[r²SCAN] HfTiN (hafnium titanium nitride) (Cmmm), (100) surface plane: surface energy γ = 2.2 J/m²
[r2SCAN+rVV10] Tl2Ni3IrTe6 (thallium nickel iridium telluride) (P-3m1): net spin moment = 0.0 μ_B/atom
[r2SCAN+U] FeGeO3 (P-1): E_f = -1.7 eV per atom
[r²SCAN] Ge4Te5 (P-3m1): r2SCAN resistivity of a square wire of width 8 nm at 300 K = 87.7 micro-ohm cm
[r²SCAN] Ba3CdTi4O12 (barium cadmium titanium oxide) (Im-3m), (411) surface plane: surface energy γ = 0.9 J/m²
[AMSET without the carriers' screening of phonons (r2SCAN's bands fitted to HSE06's, with spin-orbit coupling)] NaCu3TiSe4 (sodium copper titanium selenide) (P-43m), temperature: 300, bands: hse06, carriers: electrons, doping: 19: electron mobility at 300 K (AMSET) = 15 cm²/(V s), AMSET electron mobility along the second-best axis at 300 K = 15 cm²/(V s), ratio of POP to total scattering rate for electrons in the pristine crystal at T = 300 K = 71 %, polar optical phonon scattering rate of electrons in the pure crystal at 300 K = 46.7 per ps, electron mobility at n = 10¹⁹ cm⁻³ and 300 K (AMSET) = 9 cm²/(V s), electrical conductivity at an electron concentration of 10¹⁹ cm⁻³ and 300 K (AMSET) = 14 S/cm
[r2SCAN+rVV10] TbOs4B4 (terbium osmium boride) (P42/n): transport spin polarization (negative if minority spins dominate) = 0.00 %, root mean square Fermi velocity = 1.58 10⁵ m/s, smallest unscreened plasma frequency for any polarisation direction = 1.92 eV, bulk resistivity times mean free path, ρ_0λ = 20.5 10⁻¹⁶ Ω m², resistivity–mean free path product along the most favorable axis = 20.0 10⁻¹⁶ Ω m², highest ρλ among the transport axes = 21.6 10⁻¹⁶ Ω m²
[r²SCAN] C54 NbSi2(311): surface energy γ = 1.9 J/m²
[r2SCAN+rVV10] Hg2Sn (P-3m1), (11-22) surface (remark: perhaps lowered by a distortion): surface energy γ = 0.4 J/m²
[r2SCAN+rVV10] CsDySb2Se5 (Pnma): bulk modulus K = 33 GPa
[GGA-PBEsol] Ca-Pd-In compound CaPd2In (Fm-3m): computed bandgap = 0.0 eV
[r²SCAN] LiNi4H5 (lithium nickel hydride) (I4/m): density = 6.52 g/cm^3, formation energy ΔE_cp relative to the most competing phases = 40 meV per atom, cohesive energy per atom = 3.30 eV per atom, density of states at the Fermi energy = 0.34 per eV per atom
[r²SCAN] Y3AlC3 (yttrium aluminum carbide) (Pnma): E_f = -0.4 eV per atom
[r2SCAN, from the optical spectrum] Ca3YO4 (calcium yttrium oxide) (C2/m): intraband plasma frequency = 4.02 eV
[a learned potential, quasi-harmonic to first order, on a structure that the potential relaxed and DFT didn't] ordered Mg0.5Cd0.5Ni (Fm-3m): coefficient of linear thermal expansion parallel to c at 300 K (machine learning force field) = 16.0 ppm/°C
[r2SCAN+rVV10] Zn11(CN2)10(OH)F (Imm2): density = 3.41 g/cm^3, formation energy ΔE_cp relative to the most competing phases = 21 meV per atom, cohesive energy per atom = 4.79 eV per atom